Computed values

Formula & Case & Method & Remark & Binding energy of H relative to interstitial H at 4.9 Å into the amorphous InGa3Zn2O8, positive for bound, EF at the a-InGa3Zn2O8 VBM [eV] \\
\hline
N_O-H complex near the a-HfO2/a-InGa3Zn2O8 interface & in the amorphous InGa3Zn2O8, 6.4 Å away from interface 1 & DFT-r2SCAN & one site in one model; includes a wider rearrangement of the stack; its depth differs with its charge; not checked against measurements & -0.42 \\